DFT results

| Compound | System | Functional | Remark | Result |
|---|---|---|---|---|
| thermal ALD of WSi2 on Si-terminated tetragonal WSi2(112) from WCl6, then SiH3N(CH3)2 | doses: 10 Pa for 2 s then 100 Pa for 10 s, with 5 s purges | a mean-field microkinetic model on optB88-vdW//rev-vdW-DF2 (worse than guessing on published processes) | this model missed its lab check; some by-products' volatility is assumed; saturation is unsure, as dense layers rebuild the surface; no growth of WSi2; that may be false, as this functional puts deposition too far uphill | net GPC (Si, 200 °C) 0.00 atoms/nm²; net GPC (W, 200 °C) 0.00 atoms/nm² |
| three-step thermal ALD of TiSi2 on silicon-terminated C54-phase TiSi2(111) with Ti(CH3)Cl3, SiH4 and H2 pulsed in that order | doses: 10 Pa for 2 s then 100 Pa for 10 s then 100 Pa for 10 s, with 5 s purges | a mean-field microkinetic model on RPBE//rev-vdW-DF2 (worse than guessing on published processes) | this model missed its lab check; the model has no sink for the precursor's carbon, so any that stays limits growth; saturation is unsure, as dense layers rebuild the surface; no growth of TiSi2; that may be false, as this functional puts deposition too far uphill | net GPC (Si, 400 °C) 0.00 atoms/nm²; net GPC (Ti, 400 °C) 0.00 atoms/nm² |
| TaBr5/Si2H6 thermal ALD of TaSi2 (TaBr5 dosed first) on Si-terminated TaSi2(10-12) | doses: 10 Pa for 2 s then 100 Pa for 10 s, with 5 s purges | a mean-field microkinetic model on rev-vdW-DF2 (worse than guessing on published processes) | this model missed its lab check; some by-products' volatility is assumed; saturation is unsure, as dense layers rebuild the surface; no growth of TaSi2; that may be false, as this functional puts deposition too far uphill | net GPC (Si, 100 °C) 0.00 atoms/nm²; net GPC (Ta, 100 °C) 0.00 atoms/nm²; net GPC (Si, 200 °C) 0.16 atoms/nm²; net GPC (Ta, 200 °C) 0.079 atoms/nm² |